Computed values

HSE06 gives a substitutional iridium impurity at the zinc site in ZnO (charge 0, spin 3/2, about C3v symmetry, nucleus: Ir with 4 O at 2.13 to 2.15 Å, part of the defect and with the most spin) (remark: transition-metal guests' couplings missed their lab check; much of the isotropic part may be the PAW potential's error; the PAW potential made test molecules' isotropic parts too large; the orbital term is left out, and may be large; the isotropic part lacks core polarization; in a test radical the isotropic part was over 25% off the all-electron value) a principal value of A(¹⁹³Ir) with the smallest absolute value of -93.1 MHz, a ¹⁹³Ir A-tensor principal component (middle by magnitude) of -95.9 MHz and a largest-magnitude principal value of the ¹⁹³Ir hyperfine tensor of -95.9 MHz. DD-RSH-CAM gives a substitutional yttrium impurity at the zinc site in orthorhombic MgZnO2 (space group #26) (chemically ordered alloy) a closest yttrium–oxygen distance, charge state +1 of 2.10 Å and a displacement of Y from the lattice site in charge state +1 of 0.11 Å. ωB97M-V/SMD//B3LYP-D4 gives hydrolysis of the B-O bond in B(OH)2-OSi(OH)3 (a borosilicate glass cluster model) by water in aqueous solution (4 additional explicit water molecules, pure water, associative pathway, not the lowest one found) (remark: this method missed its lab check) a Gibbs energy of activation at 25 °C taken as the largest increase from the reactants or any preceding minimum of 57.8 kJ/mol. r2SCAN+rVV10//rev-vdW-DF2 predicts that CCHCH2CHCCHCH2CO(ads) → CCHCH2CHCCHCHCO(ads) + H(ads) on the Pt(111) surface (remark: the same calculation in rev-vdW-DF2 missed its lab check) has an Ea from the adsorbed reactant of 0.83 eV. rev-vdW-DF2 predicts that an ordered monolayer of the carboxylic acid C5H10O2 (R-COOH → RCOO* + H*, R = butyl, H* on a surface anion) on clean AlN(10-10) (packing density 4.32 molecules/nm², 2 per supercell) (remark: this kind of calculation missed its lab check; such changes were mostly too negative) has a Φ_coated − Φ_uncoated (step in E_vac at zero band bending) of -0.82 eV. r2SCAN+rVV10 gives the etch step (*Ge)GeF3 + F(g) → *Ge• + GeF4(g) (F• breaking the last Ge-Ge back bond; once the site has reacted with 2 HF) on Ge(110) with one H on each top Ge atom (in-plane supercell area: 1.36 nm2) a change in zero-point energy from the separated reactants to the separated products of 0.05 eV. HSE06-D3//r2SCAN+rVV10 predicts that OH on the As-dimer-terminated GaAs(100)-(2×2) surface with one H on each dimer (coverage 0.78 per nm², reacted: OH2 (with H from the surface, unbound)) (remark: not checked against measurements; other products may be lower) has a reactive adsorption energy E_ads vs. gas-phase adsorbate (more negative = stronger binding) of -2.45 eV. ωB97M-V//r2SCAN+rVV10 predicts that the etch step (*O)SiF3 + Cl2(g) → *OCl + SiClF3(g) (Cl2 breaking the last Si-O back bond; once the site has reacted with 2 HF) on amorphous SiO2 film surface carrying 4.1 fluorine atoms per nm² (bonded neighbors of one Si in the initial state: F (1.56 Å), F (1.57 Å), F (1.57 Å), O (1.60 Å), lateral cell area 1.45 nm²) (remark: not checked against measurements; a better way to the gas may need less; one patch of a glass that a learned potential made; one site of one small amorphous model; the surface is metastable, as it has a lower form) has an energy of the desorbed gaseous product relative to its adsorbed state of 0.30 eV. HSE06 predicts that the silicon–silicon complex (Si_Hf–Si_Hf) in monoclinic HfO2 (charge -1, spin 1/2, about C1 symmetry, nucleus: O with 1 Si at 1.70 Å and 2 Hf at 2.11 to 2.15 Å, 1.7 Å from the atom with the most spin) (remark: this charge is never the stable one) has an isotropic hyperfine interaction with the oxygen-17 nucleus of -30.1 MHz, an anisotropic ¹⁷O hyperfine coupling constant b (A∥ = a + 2b) of -8.23 MHz, a ¹⁷O quadrupolar coupling constant CQ of 2.44 MHz, an asymmetry of the EFG tensor of 0.78, a ∫(ρ↑ − ρ↓) dV over the atom's Voronoi cell of 0.048 electrons and a site-projected net spin of s character (PAW sphere) of 0.004 electrons. HSE06 gives the iron–boron complex (Fe_Ga–B_Ga) in GaN (charge -1, spin 2, about C1 symmetry, nucleus: Ga with 4 N at 1.92 to 1.96 Å, 3.18 Å from the atom with the most spin) (remark: the isotropic part lacks core polarization) a ⁶⁹Ga A-tensor eigenvalue of least magnitude of 7.28 MHz, a ⁶⁹Ga principal hyperfine coupling constant (second largest in magnitude) of 8.03 MHz and a largest-magnitude principal value of the ⁶⁹Ga hyperfine tensor of 9.73 MHz. LC-ωPBE-D3(BJ)/SMD//B3LYP-D4 gives HCl + Ti(OH)3(NHTiF3) → TiF3Cl + Ti(OH)3(NH2) (in water) (in pure water, 1 M undissociated molecules, continuum solvation only) (remark: checked against only a few measurements) a change in Gibbs energy on reaction at 25 °C of -87.3 kJ/mol. r²SCAN predicts that an O atom (bonded to 4 In; 2.85 Å from the defect) at an O vacancy holding one H (charge -1; as H on metal; the missing O was bonded to 4 In; nearest metals In at 1.9 Å, In at 1.9 Å, In at 2.2 Å, In at 2.7 Å and In at 3.9 Å) in amorphous In-Ga-Zn-O (In:Ga:Zn = 4:1:1) (remark: not checked against measurements; a learned potential made the glass; it may ionize in a larger cell; metals trap two of the electrons, and in HSE06 such forms are almost never as stable as charge +1; without the cell's charged background, about 0.2 eV higher per unit of positive charge; with the core hole its sign may differ) has an O 1s binding energy shift in the initial-state approximation, relative to the O mean in the pristine film of -0.03 eV and an initial-state O 1s core-level binding energy shift relative to the same atom in the defect-free structure of -0.13 eV. r2SCAN+rVV10 predicts that polar orthorhombic (Pca21) Hf0.5Zr0.5O2 with Mg on 3.12% of the cation sites, compensating vacancies on 1.56% of the O sites and uncompensated vacancies on 1.56% of the O sites (stress-free, one quasi-random Zr16Hf15MgO62 cell, uniform polarization reversal with the polar and spacer layers swapping roles) has an average volume per cation in the transition-state structure of 33.47 Å³ and a calculated VBM–CBM gap (at the transition state) of 1.55 eV. CCSD(T)//PBE0-D3(BJ) gives the gas-phase reaction GaCl2(O2CH) → GaCl2 + O2CH (remark: not checked against measurements; a large T1 diagnostic; the program warned about an electronic state) a ΔH_diss(298 K) of the bond of 457.2 kJ/mol. B3LYP-D4/C-PCM predicts that the third intermediate in the aqueous cleavage of the Si-N bond of SiF3-NHSi(CH3)3 (a cluster model of SiCN) by acid hydrolysis with H3O⁺ (3 further explicit waters, etchant at 1 mol/L, associative path; at this point: adduct) has an internuclear distance of the scissile Si–N bond to the leaving group of 1.918 Å, a silicon–oxygen distance in the new bond of 1.668 Å and a bond angle between the newly attached and departing groups of 89 deg. CCSD(T)//ωB97X-D3(BJ) gives the reaction of GeHF3 with HF to form GeF4 and H2 in the gas phase a 298 K reaction enthalpy of -34.4 kJ/mol. ωB97X-D3(BJ) gives the transition state of the gas-phase oxidative addition NbCp(CO)3 + H2O → NbHCp(OH)(CO)3 (singlet path) an unsigned imaginary frequency νi of 1356 cm^-1 and an overall charge on the first reactant's atoms by Hirshfeld (stockholder) partitioning of 0.19 e. r²SCAN predicts that an O atom (bonded to 2 In and 2 Zn; 2.75 Å from the defect) at an O vacancy holding two H (charge +2; as one H on metal and a hydroxyl; the missing O was bonded to 3 In and 1 Zn; nearest metals In at 2.1 Å, In at 2.1 Å, In at 2.6 Å, Zn at 2.9 Å and In at 3.2 Å) in amorphous In-Zn oxide (In:Zn = 2:1) (remark: not checked against measurements; a learned potential made the glass; without the cell's charged background, about 0.2 eV higher per unit of positive charge; with the core hole its sign may differ) has an O 1s binding energy shift in the initial-state approximation, relative to the O mean in the pristine film of 0.30 eV and an initial-state O 1s core-level binding energy shift relative to the same atom in the defect-free structure of 0.16 eV. HSE06 on r2SCAN geometries predicts that an extra Sn atom in amorphous InGaZnO4 (charge +4, mean over cells) (remark: not checked against measurements; a learned potential made the glass; a lower path may be missing) has an Em (10 Å, from lowest-energy site) of 3.42 eV. rev-vdW-DF2 gives CH adsorbed on silicon-terminated RhSi(011) with the MnP structure (lattice axes b < a < c) and a precoverage of 12.6 Si per nm² (periodic surface cell of 1.58 square nanometres) (remark: the search may have missed a lower arrangement of the layer) a nearest-neighbour C_ads–Si_surf distance of 1.88 Å and a r(C–H) within the adsorbate of 1.10 Å. PBEsol + Landauer transport gives Ru_Al substitution at the Σ5 (310)[001] STGB in Cu3Au-type Al3Sc (solute coverage 0.95 atoms/nm²) (remark: the same calculation in r2SCAN missed its lab check on pure metals' clean boundaries; may not be converged) a RA_doped − RA_clean of 0.040 fΩ m², a specific resistance of 1.80 fΩ m², a 1 − T̄ (T̄ = mean electron transmission probability) of 51.1 % and a Landauer conductance divided by cross-sectional area of 0.2839 ×10¹⁵ S/m². binary-encounter-Bethe (BEB) theory on G0W0 levels//ωB97X-D3(BJ) predicts that gaseous InMe3(PMe3) (name: trimethyl(trimethylphosphine)indium) (remark: this method missed its lab check) has a peak electron-impact TICS of 28.8 Å². HSE06 on r2SCAN+rVV10 geometries gives monoclinic P21/c ZrO2 with 18.8% cation-site Ho doping and 4.69% of O sites vacant for charge compensation (stress-free, Zr26Ho6O61 SQS supercell, one configuration) (remark: not checked against measurements; the polar phase is strongly distorted; a more distorted form of the stress-free polar phase is lower) an energy referenced to the polar Pca21 structure of -36.7 meV per formula unit. LAK on r2SCAN geometries gives an O atom (bonded to 3 In and 1 Zn; 2.86 Å from the defect) at an O vacancy with one H 3.6 Å away (charge -1; as H on metal; the missing O was bonded to 3 In and 1 Zn; the metals nearest to the vacant site are In at 1.7 Å, In at 2.0 Å, In at 2.3 Å, In at 3.5 Å and In at 3.9 Å) in amorphous In-Ga-Zn-O (In:Ga:Zn = 10:1:1) (remark: such values missed their lab check; a learned potential made the glass; it may ionize in a larger cell; metals trap two of the electrons, and in HSE06 such forms are almost never as stable as charge +1) a ¹⁷O C_Q of 1.92 MHz. PW6B95-D3(BJ)//ωB97X-D3(BJ) predicts that the reaction of SnH(CH3)3 with H2 to form SnH2(CH3)2 and CH4 in the gas phase (remark: the same calculation in ωB97M-V missed its lab check on activation energies) has an enthalpic barrier at 298 K from infinitely separated reactants along the singlet reaction path of 266.3 kJ/mol. G0W0@ωB97X-D3(BJ)//ωB97X-D3(BJ) gives gaseous NbF5(NHMe2) (name: (dimethylamine)pentafluoroniobium) (remark: not checked against measurements) an ionization energy of occupied level 7, counted from the highest, degenerate levels grouped of 15.1 eV, an ionization energy of occupied level 8, counted from the highest, degenerate levels grouped of 15.3 eV, an ionization energy of occupied level 9, counted from the highest, degenerate levels grouped of 16.0 eV, an ionization energy of occupied level 10, counted from the highest, degenerate levels grouped of 16.1 eV, an ionization energy of occupied level 11, counted from the highest, degenerate levels grouped of 16.3 eV and an ionization energy of occupied level 12, counted from the highest, degenerate levels grouped of 16.7 eV. HSE06 on r2SCAN geometries predicts that a Zn atom (neighbours O at 1.86, 1.88 and 1.93 Å; nearest metal Zn at 2.86 Å; 2.34 Å from the defect) at an O vacancy (charge +2; the missing O was bonded to 2 In and 2 Zn; nearest metals Zn at 2.1 Å, Zn at 2.3 Å, In at 2.4 Å, In at 2.4 Å and Zn at 2.8 Å) in non-crystalline In-Zn oxide of metal composition In:Zn = 1:2 (remark: such values missed their lab check; a learned potential made the glass; includes a lasting rearrangement of the glass) has a nuclear quadrupole coupling constant C_Q of ⁶⁷Zn of 52.6 MHz and an asymmetry ηQ of the quadrupole coupling tensor of 0.44. PBEsol on r2SCAN geometries predicts that Co migration by the vacancy mechanism in IrO2 (space group P42/mnm) (on Ir's site, paired with a vacancy of Ir) (remark: not checked against measurements; a lower path may be missing; activation energies built on it missed their lab check) has an Em along [1-10] of 4.18 eV, an Em (3D), upper bound of 4.18 eV and a highest saddle-point energy for solute jumps, relative to the most stable solute–vacancy pair of 2.14 eV. rev-vdW-DF2 predicts that CH3CH2O on the Ru(0001) surface at a trimethylenemethane precoverage of 2.9 nm⁻² (1.02 nm² cell, tmm: trimethylenemethane) has a nearest-neighbour O_ads–Ru_surf distance of 2.15 Å, a maximum C-H bond length within the adsorbate of 1.11 Å, a d_C–C of the adsorbed species of 1.52 Å and a r(C–O) within the adsorbate of 1.43 Å. LAK on r2SCAN geometries predicts that a Zn atom (bonded to 3 O and 1 H; to 4 O without the defect; 1.95 Å from the defect) at an O vacancy holding two H (charge +2; as one H on metal and a hydroxyl; the missing O was bonded to 2 Ga and 1 Zn; nearest metals Ga at 1.8 Å, Zn at 2.2 Å, Ga at 2.9 Å, Zn at 3.1 Å and Ga at 3.2 Å) in non-crystalline Ga-Zn oxide of metal composition Ga:Zn = 1:1 (remark: such values missed their lab check; a learned potential made the glass) has a nuclear quadrupole coupling constant C_Q of ⁶⁷Zn of 37.7 MHz. HSE06 on r2SCAN+rVV10 geometries gives Lu-substituted GaN in the layered hexagonal phase, kept flat, with Lu at 33.3% cation-site occupancy (epitaxial constraint: wurtzite-phase (0001), biaxial strain 0%, single quasirandom configuration, Ga32Lu16N48) (remark: this method missed its lab check) a calculated VBM–CBM gap (counting any defect levels) of 2.71 eV. HSE06 gives the yttrium–fluorine complex (Y_Ge–F_O) in α-quartz GeO2 (charge -1, spin 1/2, about C1 symmetry, nucleus: O with 2 Ge at 1.74 to 1.77 Å, 1.77 Å from the atom with the most spin) (remark: this charge is never the stable one) a PAW-sphere p spin population of the atom of 0.051 electrons.